Simulation summary

At the revPBE level, BiSH in P4/nmm shows an electron effective mass m* of 0.18 m_e.